First-principles data

## LaRu2Si2N(100) surface in #139, 10.2 Å slab
LDA results
density of states within about 0.2 eV of the Fermi level: 0.418 states/eV per atom

## Sr2RhGa in #160
vdW-DF-cx results
density of states within about 0.2 eV of the Fermi level: 0.667 states/eV per atom

## YFe2GeP(100) surface in #107, 5.8 Å slab
SOGGA results
remark: doubtful
density of states within about 0.2 eV of the Fermi level: 0.983 states/eV per atom
spin polarisation near the Fermi level: 5.81 %
largest spin moment on one atom: 1.674 μB

## YScNi2Zn in #44
LDA results
density of states within about 0.2 eV of the Fermi level: 0.697 states/eV per atom

## ScAuCuGa(110) surface in #216, 11.2 Å slab
PBEsol results
density of states within about 0.2 eV of the Fermi level: 0.476 states/eV per atom

## Zr2Al3, (110)-oriented film, ~9 Å thick ({210} of the parent cubic lattice), outermost Al replaced by Sn
r²SCAN results
density of states within about 0.2 eV of the Fermi level: 0.696 states/eV per atom

## Zr3Te in P4/mmm, (110) surface, 5.2 Å film
HISS results
density of states within about 0.2 eV of the Fermi level: 0.900 states/eV per atom

## LaPdAuSn2(010) surface in #11, 6.9 Å slab
HSE06 results
remark: doubtful
density of states within about 0.2 eV of the Fermi level: 0.423 states/eV per atom

## LuCuAl in P-62m, (10-10) surface, 12.1 Å film
BEEF-vdW results
remark: doubtful
density of states within about 0.2 eV of the Fermi level: 0.597 states/eV per atom

## BaInP in Pnma, (100) surface, 7.6 Å film
optB88-vdW results
remark: doubtful
density of states within about 0.2 eV of the Fermi level: 0.332 states/eV per atom

## Y3ScAl4 in P4/mmm
PBEsol results
density of states within about 0.2 eV of the Fermi level: 0.367 states/eV per atom
shear modulus (Hill average): 40.50 GPa
Young's modulus (Hill average): 101.8 GPa
elastic constant C11: 90.05 GPa
elastic constant C12: 59.05 GPa
elastic constant C13: 59.35 GPa

## SrRuZnP(100) surface in #129, 11.8 Å slab
r²SCAN+D3(BJ)-ATM results
density of states within about 0.2 eV of the Fermi level: 0.413 states/eV per atom